First-principles data

When a neutral Pb vacancy (VPb) in ordered PbZr$_{0.5}$Ti$_{0.5}$O$_3$ (space group No. 6) (30-atom supercell) is calculated with HSEsol, the calculated electronic gap between occupied and empty levels is 2.058 eV.

When a Li substitutional on Pd (LiPd) in silver palladium oxide Ag$_2$PdO$_2$ (space group No. 12) (on 1 of 7 sublattice sites) is calculated with PBEsol, the calculated electronic gap between occupied and empty levels is 0.000 eV.

We ran SCAN on neutral interstitial Si (Si$_{\mathrm{i}}$) in Ge1 N4 Si2 (space group No. 122) (28-atom supercell) and found that its calculated electronic gap between occupied and empty levels is 0.855 eV.

When a neutral Mo-on-Se antisite (next to 2 Mo and 1 W) in WMoSe4 (space group Pmma) (24-atom cell) is calculated with r2SCAN+rVV10, the calculated electronic gap between occupied and empty levels is 0.162 eV.

When a neutral Se-on-Mo antisite (site 4 of 4) in Mo4SSe7 (space group P3m1) (36-atom cell) is calculated with HSE06, the calculated electronic gap between occupied and empty levels is 0.000 eV.

When a P substitutional on Te (PTe) (site 3 of 4) in Mo1 S1 Te1 (space group No. 156) (on 1 of 12 sublattice sites) is calculated with PBE+D3(BJ), the calculated electronic gap between occupied and empty levels is 0.000 eV.

When Bi1 Sb1 Te2 (space group No. 156) is calculated with LDA, the calculated electronic gap between occupied and empty levels is 0.078 eV.

We ran r2SCAN+D3(BJ) on a Se substitutional on Sb (SeSb) in As2 In3 Sb1 (space group No. 119) (on 1 of 5 sublattice sites) and found that its calculated electronic gap between occupied and empty levels is 0.000 eV.